First-principles data

HSE gives Li13I17 [C2] a theoretical band gap of 2.2 eV.